{"compound": "diamond-cubic germanium", "system": "F–F complex (F_i–F_i), at the measured lattice, charge 0, C2h symmetry", "method": "RPBE", "remark": "the cell may be too small", "smallest bond length r(F–Ge) at the defect centre (64-site cell, one-point Brillouin-zone sampling) [Å]": 2.001, "fluorine–germanium bond length (2nd smallest at the defect) from a single-k-point calculation on a 64-site supercell [Å]": 2.001}